Computed values

According to r²SCAN, SrHgO2 (P63/mmc) has a static dielectric constant of 6.9.
At the LDA level, V2Mo (P-3m1) shows a volume of 13.4 Å³/atom.
At the r2SCAN+rVV10 level, hexagonal Ru2N (P6_3/mmc, #194) shows a volume of 10.9 Å³/atom.
According to PET-OMat-S (machine-learned potential), cubic AuNi7 (Fm-3m, #225) has a longitudinal speed of sound in a polycrystal of 5.240 km/s, a transverse speed of sound in a polycrystal of 2.694 km/s and an elastic Debye temperature of 395.3 K.